Simulation summary

Ni4Au3 in No. 139, (100)-oriented surface, 4.1 Å slab | GGA-PBEsol | N(E) within ~0.2 eV of EF: 1.185 states/eV per atom | degree of spin polarisation around EF: -69.01 % | max. atomic spin moment ms: 0.804 Bohr magnetons
USb in No. 225, (001)-oriented surface, 9.1 Å slab | GGA-PBEsol | N(E) within ~0.2 eV of EF: 3.561 states/eV per atom | degree of spin polarisation around EF: 88.46 % | max. atomic spin moment ms: 2.341 Bohr magnetons
Ru2CoAl2 in I4/mmm, (001) surface, 14.0 Å film | DFT-LDA | N(E) within ~0.2 eV of EF: 0.966 states/eV per atom | degree of spin polarisation around EF: -18.57 % | max. atomic spin moment ms: 1.729 Bohr magnetons | magnetocrystalline anisotropy energy (positive for an easy axis): 0.046 meV/atom | areal magnetocrystalline anisotropy energy density of the film (easy axis positive): 0.809 mJ/m² | mL (most magnetic element): 0.097 Bohr magnetons
Sc3SeS2 in No. 71 | DFT-LDA | N(E) within ~0.2 eV of EF: 0.550 states/eV per atom
LaIrNi2 in No. 160 | GGA-PBEsol | N(E) within ~0.2 eV of EF: 0.748 states/eV per atom | mean Fermi speed: 3.002 10⁵ m/s | polycrystalline shear modulus in the Voigt-Reuss-Hill approximation: 37.27 GPa | E_Hill: 100.5 GPa | single-crystal elastic constant C11: 246.1 GPa | single-crystal elastic constant C12: 72.11 GPa
Pt3CuAl2 in P4/mmm, (110) surface, 6.0 Å film | TASK (remark: doubtful) | N(E) within ~0.2 eV of EF: 0.415 states/eV per atom
Au3Sn4, (100) film, about 8 Å thick (on the ordered crystal's own axes) | HSE | N(E) within ~0.2 eV of EF: 0.435 states/eV per atom
HfNiSi3 in No. 65 | GGA-PBEsol | N(E) within ~0.2 eV of EF: 0.203 states/eV per atom | polycrystalline shear modulus in the Voigt-Reuss-Hill approximation: 95.54 GPa | E_Hill: 239.5 GPa | ν (Hill average): 0.254 | longitudinal wave speed cL in a polycrystal: 6.282 km s⁻¹ | transverse sound velocity vt of the polycrystalline aggregate: 3.610 km s⁻¹